r2SCAN predicts that As3Ga2In (#21) has a theoretical density of 5.395 g cm⁻³, an average nearest-neighbor distance of 2.493 Å, a lattice parameter a of 5.810 Å, a unit cell dimension b of 17.42 Å, a c of 5.827 Å and an average distance from the As site to its 4 nearest neighbors of 2.520 Å.
PBEsol predicts that BaCa2Na3P2Sb (#38) has a formation energy of -0.78 eV atom⁻¹.
HISS gives InNiPdSn2 (#156) (on the lattice of PdAuNiSn2) an electronic density of states near the Fermi level (within about 0.2 eV) of 0.305 states/eV per atom.
B3PW91 gives CaHPZn (#166) an average volume per atom of 16.9 Å³/atom.
PBEsol predicts that Cd3HgSeTe3 (R3m) has a bulk modulus B0 of 43 GPa.
SG4 predicts that Ag2Ba2Sc2SeTe5 (#38) has a mixing energy relative to BaScAgSe3 and BaScAgTe3 in the Cmcm structure of -0.959 meV atom⁻¹.
r2SCAN gives HfV10Zr (#12) (remark: without LO-TO splitting) a maximum zone-center phonon frequency (no LO-TO splitting) of 267 cm-1.
PBEsol gives AgAlAu2 (#123) (remark: doubtful) a mean Fermi velocity ⟨vF⟩ of 9.778 10⁵ m/s.
rSCAN gives CMgTa2 (#160) (remark: doubtful: it includes the strain energy of another functional's geometry) a formation energy of -0.37 eV atom⁻¹.
When InGaZnO4 (R-3m) at ambient pressure is measured, the band gap is 3.5 eV (single crystal). HSE06 predicts that IGZO (InGaZnO4) (#160) (at 5 GPa) has a calculated minimum vertical band gap of 3.141 eV.
r2SCAN gives CaInMg (#129) a lowest optical phonon frequency at Γ (imaginary shown as negative) of 73.75 cm-1.
PBEsol gives L21 Fe2MnGa (Fm-3m) (remark: not the ground state) a total magnetic moment per atom of 0.51 Bohr magnetons per atom.
LDA+U gives BaO8SrW2 (#119) a bulk modulus B0 of 71 GPa.
HSE06+BSE gives selenium monosulfide (SeS) (#1) (-1.5% biaxial strain in the (010) plane) a binding energy of the lowest Q = 0 exciton of 0.397 eV.
r²SCAN+rVV10 predicts that TaHfS3Se (P3m1) has a theoretical density of 6.866 g cm⁻³, an average nearest-neighbor distance of 2.525 Å, a lattice parameter a of 3.530 Å, a c of 11.98 Å and an average distance from the Ta site to its 6 nearest neighbors of 2.549 Å.
PET-OMAD-S (machine-learned potential) gives Ga3AlAsSb3 (P3m1) (-3% uniaxial strain along [11-20]) (remark: without LO-TO splitting) a maximum zone-center phonon frequency (no LO-TO splitting) of 327 cm-1.
r2SCAN predicts that HfO4Sn (#15) has an average volume per atom of 11.3 Å³/atom.
LDA predicts that CuMn (#123) (on the lattice of MnPd) has an electronic density of states near the Fermi level (within about 0.4 eV) of 0.786 states/eV per atom and a largest local spin magnetic moment μ_spin of 3.347 μB.
r2SCAN predicts that GaPtSi (#129) has an electrical resistivity at 300 K of 18.2 μΩ·cm.
r2SCAN gives CsTlCu2Br3Cl (P1) (+1.2% biaxial strain in the (001) plane) an average volume per atom of 34.4 Å³/atom.
rVV10 gives HfPt2S10Ta2 (#12) (-1.5% biaxial strain in the (100) plane) an average volume per atom of 20.4 Å³/atom.
LDA predicts that Ge2MgO6Zn (#146) has a calculated band gap of 3.16 eV.
HISS+SOC predicts that Hg4SSe3 (#156) (remark: doubtful: the gap is so narrow that the bands may be crossed or inverted) has a calculated band gap of 0.12 eV.
r²SCAN+D3(BJ) gives AsClF4Fr2O (#107) a calculated band gap of 3.21 eV.